First-principles data

We ran r2SCAN on monoclinic Hf2Ge3Sb (P21/m, no. 11) and found that its density is 9.74 g/cc, its signed distance to the hull of all other phases (positive above) is 91 meV atom⁻¹, its E_coh is 4.90 eV atom⁻¹ and its DOS(E_F) is 0.27 per eV per atom.
When tetragonal Ba2Sr2Nb3O10 (I4/mmm, no. 139) is calculated with r2SCAN+rVV10, the density is 6.18 g/cc, the E_coh is 6.52 eV atom⁻¹ and the DOS(E_F) is 0.23 per eV per atom.
We ran VASP (PBEsol) on TaW (B2) at W richness 0 and found that its average E_surf is 2.70 J/m^2, its spread in electron work function (EWF) is 297 meV and its average surface stress is 1.73 N/m.
When the orthorhombic Ba2Bi3(112) surface (Immm, no. 71) is calculated with PBE, the surface energy γ is 0.37 J/m^2.
When cubic ThP (Fm-3m, no. 225) is calculated with r2SCAN+rVV10, the heat of formation is -1.74 eV atom⁻¹. When it is measured, the formation enthalpy is -83.2 kcal/mol (single crystal, 298 K).
We ran HSE06 on trigonal CuScSe2 (P3m1, no. 156) and found that its calculated direct gap E_g^dir is 2.25 eV.
When MOS stack (gate WC, dielectric 2.8 nm HfO2, IL 0.4 nm SiO2) with 2 Mo and 2 Pt at the contact plane and 1 N at the O plane is calculated with Tsu-Esaki tunnelling with the PBEsol/HSE06 barrier and PBEsol band mass, the log₁₀ of the gate dielectric leakage is -10.7 A/cm².
We ran r2SCAN on Sb in +0.5% strained Si(001) in the presence of Br (Δμ = −0.5 eV) and found that its surface free energy γ_s is 0.829 J/m^2, its clearing chemical potential is -1.08 eV and its separation from the nearest phase boundary is 0.57 eV.
When spinel HgAl2S4 (face: (1 1 1)) is calculated with r2SCAN, the surface energy γ of the (111) face with its energetically favored termination is 0.58 J/m^2.
When sodium-doped SnS with a dopant concentration of 10^18.6 cm⁻³, grown at 400 °C and anion share 1 is calculated with VASP (PBEsol with hybrid band edges) (remark: an upper limit), the log10 of the compensating charge concentration in cm⁻³ is 12.
When Ga3InP4 grown cation-first on GaAs that is strained by −1% is calculated with PBEsol, the abs(ε_barrier) is 0.999 %.
We ran r2SCAN on tetragonal Tm2BCN (I4mm, no. 107) (remark: 4f moments left out) and found that its net spin moment is 0.00 μB per atom.
We ran band alignment (HSE06, as a correction to r2SCAN+rVV10) on the (001) surface of GaCl (C2/m) and found that its minimum band offset relative to silicon (HSE06) is -0.41 eV, its HSE06 electron injection barrier from silicon at the most stable face is 0.54 eV and its energy barrier for hole transfer from silicon at the most stable face with the HSE06 hybrid functional is -0.41 eV.
We ran GW (G₀W₀@r2SCAN) on cubic RbMgBO3 (P213, no. 198) and found that its calculated E_gap is 7.83 eV.
We ran rev-vdW-DF2 on orthorhombic ZrSBr (Pmmn, no. 59) and found that its V/N is 24.1 A^3/atom.
We ran PBE on cubic Th4C3O (Pm-3m, no. 221) and found that its net spin moment is 0.00 μB per atom.
We ran HSE06 on MgPt3O6 (Cmmm) and found that its calculated direct gap E_g^dir is 1.37 eV.
When hexagonal CuTa2PS2 (P63mc, no. 186) is calculated with r2SCAN, the density is 8.97 g/cc, the signed distance to the hull of all other phases (positive above) is 39 meV atom⁻¹, the E_coh is 5.79 eV atom⁻¹ and the DOS(E_F) is 0.12 per eV per atom.
When monoclinic NbSe3 (P21/m, no. 11) is calculated with vdW-DF-cx, the calculated E_gap is 0.00 eV.
We ran r2SCAN on the (110) surface of Th3Cu4Sn4 (Immm) (remark: on (110), nearest to Sn and Th) and found that its r2SCAN NH3* dissociation barrier is 0.99 eV and its r2SCAN TS energy for NH3 dissociation relative to the gas-phase molecule and clean surface is -0.12 eV.
When the Al3InAs4-on-Al3GaAs2Sb2 stack (Al3GaAs2Sb2 strain +1%, anion-first sequence) is calculated with PBEsol, the abs(ε_barrier) is 3.29 %.
When 350 °C-annealed GaSb with an AlSb content of 40% and beryllium doping of 10^17.3 cm⁻³ (growth conditions: 400 °C, anion share 0.65, 10^−3 bar hydrogen) is calculated with VASP (PBEsol with hybrid band edges), the base-10 logarithm of the hole concentration per cm³ is 17.26 and the supersaturation of the dopant is -0.388 eV.
When Si-FER (silica framework with 0 Ge) is calculated with r2SCAN-D4, the magnitude of the H2O adsorption energy is 33.9 kJ/mol, the magnitude of the CH3CN adsorption energy is 62.4 kJ/mol and the restricting pore diameter is 3.9 angstrom.
We ran r2SCAN, with faces that PET-OMat relaxed and DFT didn't on Th2N2Se (P-3m1) and found that its energy of formation for a particle size of 5 nm, from surface slabs optimised solely by an ML potential is -2.070 eV atom⁻¹.